compound; case; theory; remark; result
reaction Ru(EtCp)(dmpd)* → Ru(CH3C(CH)CHC(CH2)CH3)(EtCp)* + H* on Ru(10-15) precovered with 11.8 H per nm²; 1.69 nm² cell, dmpd: 2,4-dimethylpentadienyl; RPBE//rev-vdW-DF2; -; "transition-state energy relative to the gas-phase reactant 0.30 eV; change in transition-state energy from the clean surface, with both energies relative to the gas 1.46 eV"
the reaction HCOOH* → HCOO* + H* on Rh(211) precovered with 1.7 hfac per nm²; 1.78 nm² cell, hfac: hexafluoroacetylacetonate; r2SCAN+rVV10//rev-vdW-DF2; "the same calculation in rev-vdW-DF2 missed its lab check on clean surfaces' barriers; the layer has a lower arrangement that the search missed; the search may have missed a lower arrangement of the layer; any barrier to entering the layer is left out; the slab's lower magnetic state isn't used"; transition-state energy relative to the gas-phase reactant -0.84 eV